Simulation summary

monoclinic HfO2 in P21/c, interstitial C, charge -1, spin 1/2, about C1 symmetry, nucleus: O with 3 Hf at 2.03 to 2.15 Å, 2.65 Å from the atom with the most spin; DFT-HSE06 (remark: this charge is never the stable one); oxygen-17 hyperfine interaction tensor eigenvalue closest to zero: -8.44 MHz; ¹⁷O principal hyperfine coupling constant (middle by magnitude): -8.57 MHz; ¹⁷O A-tensor eigenvalue of largest magnitude: -26.3 MHz; core contribution to the ¹⁷O Fermi contact term: 4.72 MHz
alpha-quartz SiO2, Nb_Si, charge -1, spin 1, about C2 symmetry, nucleus: O with 1 Si at 1.58 Å and 1 Nb at 2.02 Å, 2.02 Å from the atom with the most spin, mean of 2 alike; DFT-HSE06; oxygen-17 hyperfine interaction tensor eigenvalue closest to zero: 0.94 MHz; ¹⁷O principal hyperfine coupling constant (middle by magnitude): -2.28 MHz; ¹⁷O A-tensor eigenvalue of largest magnitude: 8.15 MHz; core contribution to the ¹⁷O Fermi contact term: 3.70 MHz